First-principles data

## ferroelectric orthorhombic HfO2, substitutional Zr impurity at the Hf site
DD-RSH-CAM results
remark: this charge state isn't settled
distance from the Zr atom to its nearest neighbour, O (charge +2): 2.00 Å
displacement of the Zr atom from the lattice site (charge +2): 0.29 Å
distance from the Zr atom to its nearest neighbour, O (charge 0): 2.03 Å
displacement of the Zr atom from the lattice site (charge 0): 0.01 Å
distance from the Zr atom to its nearest neighbour, O (charge -4): 2.08 Å
displacement of the Zr atom from the lattice site (charge -4): 0.47 Å

## α-TeO2, substitutional Zr impurity at the Te site
DD-RSH-CAM results
remark: this charge state isn't settled
distance from the Zr atom to its nearest neighbour, O (charge -2): 1.99 Å
displacement of the Zr atom from the lattice site (charge -2): 0.23 Å